Computed values

Q: What does PET-OMat-S (machine-learned potential) give for Mo6MgCd (Pm-3) (1 + 1 superlattice)?
A: The volume is 16.3 Å³ per atom.

Q: What does PET-OMat-S (machine-learned potential) give for AlPtMg (P63/mmc, hexagonal)?
A: The volume is 16.4 Å³ per atom.

Q: What does GGA-PBEsol give for CoRhAg (Pmm2, orthorhombic)?
A: The volume is 13.8 Å³ per atom.

Q: What does GGA-PBEsol give for Ag2Zn2FeHf (Imm2, orthorhombic) (1/1 superlattice)?
A: The volume is 15.6 Å³ per atom.

Task: estimate the HSE result for HfTaW2Si2 (Fmm2).
Answer: volume 15.6 Å³ per atom

Q: What does r²SCAN give for Zn2Ni2SrBaSi2Ge2 (C222, orthorhombic) (1/1 superlattice)?
A: The volume is 19.1 Å³ per atom.

Q: What does mBEEF give for Sr2MgZnP2F2 (P-4m2) (1 + 1 superlattice)?
A: The volume is 19.3 Å³ per atom.

Task: estimate the HSE result for AuCsS2 (P4/mbm, tetragonal).
Answer: volume 30.0 Å³ per atom